{"formula": "Fe2 Mn1 Si1", "sg": "Fm-3m, No. 225", "case": "-1.6% biaxial strain in the (110) plane", "xc": "DFT-LDA", "density of electronic states g(E) within roughly 0.2 eV on either side of the Fermi level [states/eV per atom]": 0.991, "average electron speed at the Fermi level [10⁵ m/s]": 1.363, "spin polarisation of the electronic states near the Fermi level [%]": 95.50, "largest local magnetic moment (spin contribution) [μ_B]": 2.238}
{"formula": "Al1 As3 Ga4 N2", "sg": "R3m, No. 160", "case": "+1% biaxial strain in the (0001) plane", "xc": "optB86b-vdW", "density of electronic states g(E) within roughly 0.2 eV on either side of the Fermi level [states/eV per atom]": 0.108}
{"formula": "Cu4 Li1 Zr1", "sg": "F-43m, No. 216", "xc": "BLYP", "density of electronic states g(E) within roughly 0.2 eV on either side of the Fermi level [states/eV per atom]": 0.596}
{"formula": "S4 Te2 Zr3", "sg": "P-3m1, No. 164", "case": "at 3 GPa", "xc": "v2-sregTM", "density of electronic states g(E) within roughly 0.2 eV on either side of the Fermi level [states/eV per atom]": 0.245}
{"formula": "Au4 In1 La1 Zn1", "sg": "I-4m2, No. 119", "case": "on the lattice of SrAu4ZnIn", "xc": "GGA-PBEsol", "density of electronic states g(E) within roughly 0.2 eV on either side of the Fermi level [states/eV per atom]": 0.373}
{"formula": "FeCo2AlC", "sg": "P4/mmm", "case": "-2% biaxial strain in the (100) plane", "xc": "DFT-LDA", "density of electronic states g(E) within roughly 0.2 eV on either side of the Fermi level [states/eV per atom]": 0.983, "largest local magnetic moment (spin contribution) [μ_B]": 0.021}
{"formula": "Ag1 Pt2 Zn1", "sg": "I-4m2, No. 119", "case": "on the lattice of RhPt2Zn", "xc": "GGA-PBEsol", "density of electronic states g(E) within roughly 0.2 eV on either side of the Fermi level [states/eV per atom]": 0.552, "average electron speed at the Fermi level [10⁵ m/s]": 4.668, "polarization-averaged intraband plasma energy [eV]": 5.433, "Drude plasma frequency for light polarized in the basal plane [eV]": 5.114, "unscreened plasma frequency along c [eV]": 6.023, "direction-averaged resistivity scaling figure of merit (ρ0λ) [10⁻¹⁶ Ω m²]": 10.33}
{"formula": "Cd1 O2 Sn1", "sg": "I-42d, No. 122", "case": "on the lattice of CdZnO2", "xc": "GGA-PBEsol", "density of electronic states g(E) within roughly 0.2 eV on either side of the Fermi level [states/eV per atom]": 0.259}
{"formula": "Y2IrCuC", "sg": "P4/mmm", "case": "on the lattice of Y2IrAuC", "xc": "DFT-LDA", "density of electronic states g(E) within roughly 0.2 eV on either side of the Fermi level [states/eV per atom]": 0.317}
{"formula": "WGe2 (tungsten digermanide)", "sg": "I4/mmm, No. 139", "case": "+0.5% uniaxial strain along [110]", "xc": "HSE06 hybrid DFT", "density of electronic states g(E) within roughly 0.2 eV on either side of the Fermi level [states/eV per atom]": 0.105, "strain energy per atom [meV/atom]": 0.452, "axial stress under uniaxial loading (tensile positive) [GPa]": 2.018}
{"formula": "ordered ZrSi1.5Ge0.5C2", "sg": "I-4m2, No. 119", "xc": "revTPSS", "density of electronic states g(E) within roughly 0.2 eV on either side of the Fermi level [states/eV per atom]": 0.158}
{"formula": "Ga1 Ru1 Zn1", "sg": "Cmcm, No. 63", "xc": "WC", "density of electronic states g(E) within roughly 0.2 eV on either side of the Fermi level [states/eV per atom]": 0.478}
{"formula": "Ag1 V1", "sg": "P4/nmm, No. 129", "case": "on the lattice of TiAg", "xc": "r2SCAN meta-GGA", "density of electronic states g(E) within roughly 0.2 eV on either side of the Fermi level [states/eV per atom]": 0.769, "spin polarisation of the electronic states near the Fermi level [%]": 56.11, "largest local magnetic moment (spin contribution) [μ_B]": 1.007}
{"formula": "Ir1 Ru1", "sg": "Pmma, No. 51", "xc": "BEEF-vdW", "density of electronic states g(E) within roughly 0.2 eV on either side of the Fermi level [states/eV per atom]": 0.997, "average electron speed at the Fermi level [10⁵ m/s]": 4.760}
{"formula": "ordered TiS0.5Se1.5", "sg": "Pm, No. 6", "case": "-1.5% uniaxial strain along [100]", "xc": "GGA-PBEsol", "density of electronic states g(E) within roughly 0.2 eV on either side of the Fermi level [states/eV per atom]": 0.287}
{"formula": "B2 LiTl", "xc": "LDA (VWN)", "density of electronic states g(E) within roughly 0.2 eV on either side of the Fermi level [states/eV per atom]": 0.336, "average electron speed at the Fermi level [10⁵ m/s]": 13.14}
{"formula": "ordered In0.5Al1.5NAs", "sg": "P3m1, No. 156", "xc": "optB86b-vdW", "density of electronic states g(E) within roughly 0.2 eV on either side of the Fermi level [states/eV per atom]": 0.110}
{"formula": "B2 MnPd", "sg": "Pm-3m", "case": "+3.6% shear strain between [110] and [001]", "xc": "GGA-PBEsol", "remark": "not the ground state", "density of electronic states g(E) within roughly 0.2 eV on either side of the Fermi level [states/eV per atom]": 0.587, "spin polarisation of the electronic states near the Fermi level [%]": -54.78, "largest local magnetic moment (spin contribution) [μ_B]": 3.934, "strain energy per atom [meV/atom]": 5.580, "shear stress σs [GPa]": 3.395, "experimental value": "unstrained MnPd (CuAuI type, P4/mmm): ordered moment = 4.4 μB (for Mn, 298 K, neutron diffraction)"}
{"formula": "Sr2Cu3Ge", "sg": "R-3m", "case": "on the lattice of Sr2Pd3Ge", "xc": "optB88-vdW", "density of electronic states g(E) within roughly 0.2 eV on either side of the Fermi level [states/eV per atom]": 0.434}
{"formula": "Cd1 Sn3 Sr2", "sg": "Cm, No. 8", "xc": "BEEF-vdW", "density of electronic states g(E) within roughly 0.2 eV on either side of the Fermi level [states/eV per atom]": 0.374}
{"formula": "B1 C1 La4 Pd2 Zn2", "sg": "I4/mmm, No. 139", "case": "+2.4% uniaxial strain along [100]", "xc": "MS0", "density of electronic states g(E) within roughly 0.2 eV on either side of the Fermi level [states/eV per atom]": 0.570}
{"formula": "Co3 Ga1 Mg2", "sg": "R-3m, No. 166", "case": "-1% biaxial strain in the (0001) plane", "xc": "GGA-PBEsol", "density of electronic states g(E) within roughly 0.2 eV on either side of the Fermi level [states/eV per atom]": 0.857, "spin polarisation of the electronic states near the Fermi level [%]": -49.08, "largest local magnetic moment (spin contribution) [μ_B]": 1.295, "strain energy per atom [meV/atom]": 2.162, "direction-averaged in-plane stress σip (positive for tension) [GPa]": -2.814}
{"formula": "Nb2Mo3", "sg": "I4/mmm", "xc": "DFT-LDA", "density of electronic states g(E) within roughly 0.2 eV on either side of the Fermi level [states/eV per atom]": 0.549}
{"formula": "Au1 V3", "sg": "Cmmm, No. 65", "xc": "GGA-PBEsol", "density of electronic states g(E) within roughly 0.2 eV on either side of the Fermi level [states/eV per atom]": 1.089, "average electron speed at the Fermi level [10⁵ m/s]": 2.652, "polarization-averaged intraband plasma energy [eV]": 4.826, "direction-averaged resistivity scaling figure of merit (ρ0λ) [10⁻¹⁶ Ω m²]": 8.313}
{"formula": "Pb3 Si5", "sg": "I-42m, No. 121", "xc": "r2SCAN meta-GGA", "density of electronic states g(E) within roughly 0.2 eV on either side of the Fermi level [states/eV per atom]": 0.017}
{"formula": "ScHf2Rh3", "sg": "P4/mmm", "xc": "AM05", "density of electronic states g(E) within roughly 0.2 eV on either side of the Fermi level [states/eV per atom]": 0.744}
{"formula": "Cu1 Pt1 S2", "sg": "Pmna, No. 53", "xc": "MS-PBEl", "density of electronic states g(E) within roughly 0.2 eV on either side of the Fermi level [states/eV per atom]": 0.307}
{"formula": "Nb3 S5 Se1", "sg": "P3m1, No. 156", "xc": "rVV10", "density of electronic states g(E) within roughly 0.2 eV on either side of the Fermi level [states/eV per atom]": 0.998, "GH [GPa]": 25.11, "isotropic Young's modulus in the Voigt–Reuss–Hill (VRH) scheme [GPa]": 64.63, "elastic modulus C11 [GPa]": 161.8, "elastic modulus C12 [GPa]": 58.74, "elastic modulus C13 [GPa]": 11.95}
{"formula": "Hf1 Nb1 Ru1 Zn1", "sg": "I4/mmm, No. 139", "case": "+3.38% shear strain between [001] and [110]", "xc": "r2SCAN+SOC", "density of electronic states g(E) within roughly 0.2 eV on either side of the Fermi level [states/eV per atom]": 0.698, "strain energy per atom [meV/atom]": 3.695, "shear stress σs [GPa]": 2.205}
{"formula": "Cu3 In2 K1 P2", "sg": "R-3m, No. 166", "case": "on the lattice of KNa2Cu3P2", "xc": "HSE06 hybrid DFT", "density of electronic states g(E) within roughly 0.2 eV on either side of the Fermi level [states/eV per atom]": 0.247}
{"formula": "La1 Sc2 Si6", "sg": "P6/mmm, No. 191", "xc": "HSE06 hybrid DFT", "remark": "doubtful", "density of electronic states g(E) within roughly 0.2 eV on either side of the Fermi level [states/eV per atom]": 0.383}
{"formula": "Au1 Cu1 In4", "sg": "P4/mmm, No. 123", "case": "+0.5% biaxial strain in the (110) plane", "xc": "r2SCAN meta-GGA", "density of electronic states g(E) within roughly 0.2 eV on either side of the Fermi level [states/eV per atom]": 0.326, "strain energy per atom [meV/atom]": 0.283, "direction-averaged in-plane stress σip (positive for tension) [GPa]": 0.502}